Within rev-vdW-DF2//r2SCAN+rVV10, the reaction Ca* + 2 F* + 2 SiH4(g) → Ca vacancy + CaH2(g) + 2 SiH3F(g) at a top Ca atom (originally bonded to 7 F) on (111) surface of CaF2 (cell area 1.52 nm²) (remark: r2SCAN+rVV10 missed its lab check on which materials etch) is found to have an energy change of the overall reaction per etched atom of 8.35 eV.

The reaction Sn* + 4 F* + 4 Si(CH3)3(OCH3)(g) → Sn vacancy + Sn(OCH3)4(g) + 4 SiF(CH3)3(g) at a top Sn atom (originally bonded to 6 F) on SnF4(001) (1.65 nm² cell) was studied in RPBE//r2SCAN+rVV10 (remark: r2SCAN+rVV10 missed its lab check on which materials etch), where its energy change of the overall reaction per etched atom equals 0.47 eV.

The etch reaction PdCl2(s) + CH3OH(g) → PdCl(OCH3)(g) + HCl(g) of PdCl2 bulk [Pnnm] was studied in RPBE//r2SCAN+rVV10 (remark: only r2SCAN+rVV10 has a lab check's verdict), where its energy change of the overall reaction per etched atom equals 1.92 eV.

Within rev-vdW-DF2//r2SCAN+rVV10, the reaction Sn* + 4 F* + 3 NH3(g) → Sn vacancy + SnF(NH2)3(g) + 3 HF(g) at a top Sn atom (originally bonded to 5 O and 1 F) on fluorinated (110) surface of rutile SnO2 bearing 9.3 F atoms per nm² (cell area 1.29 nm²) (remark: r2SCAN+rVV10 missed its lab check on which materials etch; sensitive to the slab's thickness) is found to have an energy change of the overall reaction per etched atom of 6.01 eV.

The reaction Sc* + 3 F* + H(Me2amd)(g) → Sc vacancy + ScF2(Me2amd)(g) + HF(g) (Me2amd = N,N'-dimethylacetamidinate) at a top Sc atom (originally bonded to 6 F) on ScF3(100) surface at a six-coordinate site (cell area 1.62 nm²) was studied in r2SCAN+rVV10 (remark: this method missed its lab check on which materials etch; includes a rearrangement of the surface; the vacancy's form may be peculiar to r2SCAN+rVV10), where its energy change of the overall reaction per etched atom equals 4.47 eV.

Within rev-vdW-DF2//r2SCAN+rVV10, the reaction Cd* + 2 F* + HNMe2(g) → Cd vacancy + CdF(NMe2)(g) + HF(g) at a top Cd atom (originally bonded to 7 F) on (111) surface of CdF2 (cell area 1.50 nm²) (remark: r2SCAN+rVV10 missed its lab check on which materials etch) is found to have an energy change of the overall reaction per etched atom of 4.29 eV.

Within RPBE//r2SCAN+rVV10, the reaction Zr* + 4 F* + 2 PMe3(g) → Zr vacancy + ZrF4(PMe3)2(g) at a top Zr atom (originally bonded to 6 F; already out on the surface, 6.4 Å from its lattice site) on surface-fluorinated monoclinic ZrO2(-111) (F coverage: 18.0 atoms/nm²) (after surface restructuring, in a cell of 1.33 nm²) (remark: not checked against measurements; the surface has many rebuilt forms, and lower ones may exist; the surface is metastable, as it has a lower form) is found to have an energy change of the overall reaction per etched atom of 0.25 eV.

Within ωB97M-V//r2SCAN+rVV10, the etch reaction TiO2(s) + 4 CF3COOH(g) → Ti(CF3COO)4(g) + 2 H2O(g) of bulk TiO2 [I41/amd] (remark: only r2SCAN+rVV10 has a lab check's verdict; the last uptake includes an O atom's return to its site) is found to have an energy change of the overall reaction per etched atom of 1.00 eV.

The reaction Zn* + 2 F* + 2 Si(CH3)3(OCH3)(g) → Zn(OCH3)2(g) + 2 SiF(CH3)3(g) at the added Zn atom (originally bonded to 5 F) on ZnF2(110) plus one ZnF2 unit (cell area 1.65 nm²) was studied in RPBE//r2SCAN+rVV10 (remark: r2SCAN+rVV10 missed its lab check on which materials etch), where its energy change of the overall reaction per etched atom equals 0.32 eV.

The etch reaction CuCl(s) + H2O(g) → Cu(OH)(g) + HCl(g) of CuCl bulk [F-43m] was studied in RPBE//r2SCAN+rVV10 (remark: only r2SCAN+rVV10 has a lab check's verdict), where its energy change of the overall reaction per etched atom equals 2.52 eV.

Within ωB97M-V//r2SCAN+rVV10, the reaction La* + 3 Cl* + dmpe(g) → La vacancy + LaCl3(dmpe)(g) (dmpe = 1,2-bis(dimethylphosphino)ethane) at a top La atom (originally bonded to 8 Cl) on LaCl3(10-10) (1.96 nm² cell) (remark: not checked against measurements) is found to have an energy change of the overall reaction per etched atom of 3.48 eV.

Within rev-vdW-DF2//r2SCAN+rVV10, the reaction Ca* + 2 HCl(g) + 2 CO(g) → Ca vacancy holding 2 H + CaCl2(CO)2(g) at a top Ca atom (originally bonded to 5 O) on bare CaO(100) (1.37 nm² cell) (remark: not checked against measurements) is found to have an energy change of the overall reaction per etched atom of -0.57 eV.

The reaction Pb* + 2 F* + 2 HCl(g) → Pb vacancy + PbCl2(g) + 2 HF(g) at a top Pb atom (originally bonded to 7 F) on β-PbF2(111) (1.35 nm² cell) was studied in RPBE//r2SCAN+rVV10 (remark: r2SCAN+rVV10 missed its lab check on which materials etch; may include a rearrangement of the surface; the vacancy's form may be peculiar to r2SCAN+rVV10), where its energy change of the overall reaction per etched atom equals 2.18 eV.

The reaction Co* + 2 Cl* + en(g) → CoCl2(en)(g) (en = ethylenediamine) at the added Co atom (originally bonded to 4 Cl) on CoCl2(10-14) plus one CoCl2 unit (cell area 1.49 nm²) was studied in r2SCAN+rVV10 (remark: not checked against measurements), where its energy change of the overall reaction per etched atom equals -0.78 eV.

The etch reaction 1/2 Sc2O3(s) + 3 CH3OH(g) → Sc(OCH3)3(g) + 1.5 H2O(g) of Sc2O3 bulk [Ia-3] was studied in RPBE//r2SCAN+rVV10 (remark: only r2SCAN+rVV10 has a lab check's verdict), where its energy change of the overall reaction per etched atom equals 1.65 eV.

Within RPBE//r2SCAN+rVV10, the reaction Zr* + 4 F* + 2 iPrOH(g) → ZrF2(OiPr)2(g) + 2 HF(g) at the added Zr atom (originally bonded to 6 F) on β-ZrF4(100) with one added ZrF4 unit (1.54 nm² cell) (remark: r2SCAN+rVV10 missed its lab check on which materials etch) is found to have an energy change of the overall reaction per etched atom of 0.74 eV.

The etch reaction MnCl2(s) + 2 H(Me2amd)(g) → Mn(Me2amd)2(g) + 2 HCl(g) (Me2amd = N,N'-dimethylacetamidinate) of bulk MnCl2 [R-3m] was studied in RPBE//r2SCAN+rVV10 (remark: only r2SCAN+rVV10 has a lab check's verdict), where its energy change of the overall reaction per etched atom equals 2.17 eV.

The reaction Hf* + 4 F* + 3 Sn(acac)2(g) → Hf vacancy + HfF(acac)3(g) + 3 SnF(acac)(g) at a top Hf atom (originally bonded to 6 F) on amorphous form of HfOF2 (cell area 1.39 nm²) was studied in ωB97M-V//r2SCAN+rVV10 (remark: r2SCAN+rVV10 missed its lab check on which materials etch; one site of one small amorphous model), where its energy change of the overall reaction per etched atom equals 2.06 eV.

Within HSE06-D3(BJ)//r2SCAN+rVV10, the reaction Ga* + 3 F* + CH3SH(g) → Ga vacancy + GaF2(SCH3)(g) + HF(g) at a top Ga atom (originally bonded to 5 F) on fivefold site on the (01-12) surface of GaF3 (cell area 2.01 nm²) (remark: r2SCAN+rVV10 missed its lab check on which materials etch) is found to have an energy change of the overall reaction per etched atom of 3.88 eV.

Within RPBE//r2SCAN+rVV10, the reaction Zr* + 4 F* + 4 HNMe2(g) → Zr vacancy + Zr(NMe2)4(g) + 4 HF(g) at a top Zr atom (originally bonded to 6 F) on ZrF4 (β polymorph), (-111) surface (cell area 1.80 nm²) (remark: r2SCAN+rVV10 missed its lab check on which materials etch) is found to have an energy change of the overall reaction per etched atom of 5.86 eV.

Within HSE06-D3(BJ)//r2SCAN+rVV10, the reaction La* + 3 Hacnac(g) → La vacancy holding 3 H + La(acnac)3(g) (acnac = 4-iminopent-2-en-2-olate) at a top La atom (originally bonded to 6 O) on clean hexagonal La2O3(0001) surface (cell area 1.20 nm²) (remark: r2SCAN+rVV10 missed its lab check on which materials etch) is found to have an energy change of the overall reaction per etched atom of -0.60 eV.

Within RPBE//r2SCAN+rVV10, the reaction Ni* + 2 F* + Si(CH3)3(OCH3)(g) → Ni vacancy + NiF(OCH3)(g) + SiF(CH3)3(g) at a top Ni atom (originally bonded to 5 F) on (110) surface of NiF2 (cell area 1.20 nm²) (remark: r2SCAN+rVV10 missed its lab check on which materials etch) is found to have an energy change of the overall reaction per etched atom of 2.03 eV.

Within r2SCAN+rVV10, the reaction Al* + 3 F* + 2 HNMe2(g) → Al vacancy + AlF(NMe2)2(g) + 2 HF(g) at a top Al atom (originally bonded to 6 F) on α-AlF3(01-12) at its sixfold site (1.92 nm² cell) (remark: this method missed its lab check on which materials etch) is found to have an energy change of the overall reaction per etched atom of 7.77 eV.

The reaction Mg* + 2 Cl* + PF3(g) → Mg vacancy + MgCl2(PF3)(g) at a top Mg atom (originally bonded to 5 Cl) on (10-14) surface of MgCl2 (cell area 1.56 nm²) was studied in ωB97M-V//r2SCAN+rVV10 (remark: not checked against measurements), where its energy change of the overall reaction per etched atom equals 3.15 eV.